1. Rb2Mg3F8 [C2/m, monoclinic]: DFT-r2SCAN average Rb Bader charge 0.91 e, average Mg Bader charge 1.79 e, average F Bader charge -0.90 e
2. LaMgCuSi2 [I-4m2, tetragonal]: DFT-r2SCAN average La Bader charge 1.46 e, average Mg Bader charge 1.56 e, average Cu Bader charge -0.38 e, average Si Bader charge -1.32 e
3. L12 scandium trialuminide: DFT-r2SCAN average Sc Bader charge 1.26 e, average Al Bader charge -0.42 e
4. Ca3YIn4 [P4/mmm, tetragonal]: DFT-r2SCAN average Ca Bader charge 1.31 e, average Y Bader charge 1.43 e, average In Bader charge -1.34 e
5. C12H5Cl5 [P-1, triclinic]: r2SCAN+rVV10 average C Bader charge 0.05 e, average H Bader charge 0.09 e, average Cl Bader charge -0.22 e
6. Nb5Cu [Cmmm, orthorhombic]: DFT-r2SCAN average Nb Bader charge 0.17 e, average Cu Bader charge -0.87 e
7. TiTaO4 [Cmm2, orthorhombic]: r2SCAN+U average Ti Bader charge 2.12 e, average Ta Bader charge 3.04 e, average O Bader charge -1.29 e
8. La2MgAl7 [P-4m2, tetragonal]: DFT-r2SCAN average La Bader charge 1.32 e, average Mg Bader charge 1.46 e, average Al Bader charge -0.59 e
9. Mn2C [Pbcn, orthorhombic]: DFT-r2SCAN average Mn Bader charge 0.77 e, average C Bader charge -1.53 e
10. C20H30Li2N2O12 [P-1, triclinic]: r2SCAN+rVV10 average Li Bader charge 0.91 e, average C Bader charge 0.22 e, average O Bader charge -1.29 e, average N Bader charge -1.25 e, average H Bader charge 0.39 e
11. Ca2InF7 [P21/c, monoclinic]: DFT-r2SCAN average Ca Bader charge 1.72 e, average In Bader charge 2.20 e, average F Bader charge -0.80 e
12. ErAgSe2 [P212121, orthorhombic]: DFT-r2SCAN average Ag Bader charge 0.33 e, average Er Bader charge 1.91 e, average Se Bader charge -1.12 e
13. SrCaInSn [F-43m, cubic]: DFT-r2SCAN average Sr Bader charge 1.28 e, average Ca Bader charge 1.33 e, average In Bader charge -1.06 e, average Sn Bader charge -1.56 e
14. Gd3Pt2Si4 [C2/m, monoclinic]: DFT-r2SCAN average Gd Bader charge 1.66 e, average Pt Bader charge -2.09 e, average Si Bader charge -0.20 e
15. La6SnTe5 [C2/m, monoclinic]: r2SCAN+rVV10 average La Bader charge 1.51 e, average Sn Bader charge -1.87 e, average Te Bader charge -1.44 e
16. Sr3GaO [Pm-3m, cubic]: r2SCAN+rVV10 average Sr Bader charge 1.29 e, average Ga Bader charge -2.31 e, average O Bader charge -1.56 e
17. Th2ScNi2 [P4/mbm, tetragonal]: DFT-r2SCAN average Th Bader charge 1.04 e, average Sc Bader charge 0.92 e, average Ni Bader charge -1.50 e
18. Ba2Mn2Sb2O [P63/mmc, hexagonal]: r2SCAN+rVV10 average Ba Bader charge 1.35 e, average Mn Bader charge 0.82 e, average Sb Bader charge -1.48 e, average O Bader charge -1.38 e
19. Ba2PdSi [Amm2, orthorhombic]: DFT-r2SCAN average Ba Bader charge 1.13 e, average Pd Bader charge -1.30 e, average Si Bader charge -0.96 e
20. Hf2PS2 [R-3m, rhombohedral]: r2SCAN+rVV10 average Hf Bader charge 2.02 e, average P Bader charge -1.82 e, average S Bader charge -1.11 e
21. La4C5 [Pbam, orthorhombic]: DFT-r2SCAN average La Bader charge 1.55 e, average C Bader charge -1.24 e
22. BaAgPdF6 [P1, triclinic]: DFT-r2SCAN average Ag Bader charge 0.84 e, average Ba Bader charge 1.74 e, average Pd Bader charge 1.56 e, average F Bader charge -0.69 e
23. Rb2BaThSe4 [P2/m, monoclinic]: r2SCAN+rVV10 average Rb Bader charge 0.79 e, average Ba Bader charge 1.42 e, average Th Bader charge 2.26 e, average Se Bader charge -1.32 e
24. C18H14Cl2PdS2 [P-1, triclinic]: r2SCAN+rVV10 average Pd Bader charge 0.52 e, average C Bader charge -0.05 e, average H Bader charge 0.08 e, average S Bader charge 0.23 e, average Cl Bader charge -0.56 e
25. C16H22O14P4Pr2 [P-1, triclinic]: r2SCAN+rVV10 average Pr Bader charge 2.37 e, average H Bader charge 0.22 e, average C Bader charge -0.19 e, average P Bader charge 3.65 e, average O Bader charge -1.50 e
26. PbCd2UO6 [R-3]: DFT-r2SCAN average Pb Bader charge 1.46 e, average Cd Bader charge 1.31 e, average U Bader charge 2.97 e, average O Bader charge -1.17 e
27. TiGeO4 [P21/c]: DFT-r2SCAN average Ti Bader charge 2.40 e, average Ge Bader charge 2.58 e, average O Bader charge -1.25 e
28. Zr2PdZn16 [R3m]: DFT-r2SCAN average Zr Bader charge 1.48 e, average Pd Bader charge -0.77 e, average Zn Bader charge -0.14 e
29. Ba2Ni4CuSi4 [C2/m, monoclinic]: DFT-r2SCAN average Ba Bader charge 1.24 e, average Ni Bader charge -0.60 e, average Cu Bader charge 0.07 e, average Si Bader charge -0.04 e
30. MgCu4Zn2 [I4/mmm, tetragonal]: DFT-r2SCAN average Mg Bader charge 1.60 e, average Cu Bader charge -0.44 e, average Zn Bader charge 0.07 e
31. PdGa2Al [Cmcm, orthorhombic]: DFT-r2SCAN average Pd Bader charge -1.74 e, average Ga Bader charge 0.14 e, average Al Bader charge 1.46 e
32. PdPt2B [Pnma, orthorhombic]: DFT-r2SCAN average Pd Bader charge 0.04 e, average Pt Bader charge -0.26 e, average B Bader charge 0.49 e